Calculated properties

a-InGaZnO4, In atom (bonded to 6 O; 3.66 Å from the defect) at interstitial H (charge -1; as H on metal; nearest metals Zn at 1.8 Å, In at 1.8 Å, In at 2.6 Å, In at 3.2 Å and Ga at 3.3 Å); r2SCAN meta-GGA (remark: not checked against measurements; a learned potential made the glass; usually not the lowest form at this charge; includes a lasting rearrangement of the glass; without the cell's charged background, about 0.2 eV higher per unit of positive charge; with the core hole its sign may differ); initial-state In 1s binding-energy shift (relative to its element's mean in the defect-free film) 0.03 eV; initial-state In 1s binding-energy shift (relative to the same atom without the defect) -0.07 eV
amorphous phase of In-Ga-Zn-O with 4:1:1 cation stoichiometry, In atom (bonded to 5 O; to 6 O without the defect; 2.36 Å from the defect) at an O vacancy (charge +2; the missing O was bonded to 3 In and 1 Zn; nearest metals In at 2.3 Å, In at 2.4 Å, In at 2.4 Å, Zn at 2.7 Å and Ga at 3.6 Å); r2SCAN meta-GGA (remark: not checked against measurements; a learned potential made the glass; includes a lasting rearrangement of the glass; without the cell's charged background, about 0.2 eV higher per unit of positive charge; with the core hole its sign may differ); initial-state In 1s binding-energy shift (relative to its element's mean in the defect-free film) 0.05 eV; initial-state In 1s binding-energy shift (relative to the same atom without the defect) 0.01 eV
amorphous phase of In-Ga-Zn-O with 10:1:1 cation stoichiometry, In atom (bonded to 5 O; 2.59 Å from the defect) at interstitial H (charge -1; as a hydroxyl; nearest metals In at 2.6 Å, In at 2.6 Å, In at 2.6 Å, In at 2.7 Å and In at 3.4 Å); r2SCAN meta-GGA (remark: not checked against measurements; a learned potential made the glass; it may ionize in a larger cell; metals trap two of the electrons, and in HSE06 such forms are almost never as stable as charge +1; without the cell's charged background, about 0.2 eV higher per unit of positive charge; with the core hole its sign may differ); initial-state In 1s binding-energy shift (relative to its element's mean in the defect-free film) 0.02 eV; initial-state In 1s binding-energy shift (relative to the same atom without the defect) 0.10 eV
amorphous phase of In-Ga-Zn-O with 2:1:1 cation stoichiometry, In atom (bonded to 5 O; to 6 O without the defect; 2.55 Å from the defect) at interstitial H (charge -1; as a hydroxyl; nearest metals In at 2.6 Å, In at 2.6 Å, Ga at 2.6 Å, In at 3.0 Å and In at 3.1 Å); r2SCAN meta-GGA (remark: not checked against measurements; a learned potential made the glass; it may ionize in a larger cell; metals trap two of the electrons, and in HSE06 such forms are almost never as stable as charge +1; includes a lasting rearrangement of the glass; without the cell's charged background, about 0.2 eV higher per unit of positive charge; with the core hole its sign may differ); initial-state In 1s binding-energy shift (relative to its element's mean in the defect-free film) 0.35 eV; initial-state In 1s binding-energy shift (relative to the same atom without the defect) 0.08 eV